H-terminated Si(001)-(2×1) under −3.0% in-plane strain, reaction SiH4(g) + H* → SiH3* + H2(g) (exchange with a surface group; the molecule's Si atom gives one of its own H atoms to the leaving group, and takes the surface's) at a surface Si atom, surface cell area 2.22 nm² / transition-state theory on RPBE//r2SCAN+rVV10 (remark: not checked against measurements) / log10(rate/s⁻¹) per free site from the gas at 1 Torr, 400 °C: -12.3 / log10(rate/s⁻¹) per free site from the gas at 1 Torr, 600 °C: -8.1 / log10(rate/s⁻¹) per free site from the gas at 1 Torr, 800 °C: -5.4 / log10(rate/s⁻¹) per free site from the gas at 1 Torr, 1000 °C: -3.5